Calculated properties

formula  system  theory  remark  Tr(κ_ph)/3 at T = 300 K from the phonon Boltzmann equation at the r2SCAN+U level, with one atomic species assigned a different mass [W m-1 K-1]  maximum directional κ_lat at T = 300 K from the phonon BTE with r²SCAN+U force constants and an artificial mass for one element [W m-1 K-1]  smallest principal value of the lattice thermal conductivity tensor at 300 K from the Boltzmann transport equation with r²SCAN+U and a modified mass for one element [W m-1 K-1]  κ_L,max/κ_L,min at 300 K with the mass of one element modified (r²SCAN+U, BTE)  average κ_L without isotope scattering at 300 K (r2SCAN+U BTE, one element's mass changed) [W m-1 K-1]  κ_L along a at 300 K (r2SCAN+U BTE, one element's mass changed) [W m-1 K-1]
3R-AgFeO2  temperature: 300, mass of: Ag, mass: 23.0  Boltzmann equation in r2SCAN+U, with Ag's mass set to 23  without scattering by spins  23.09  28.28  20.50  1.38  23.21  20.50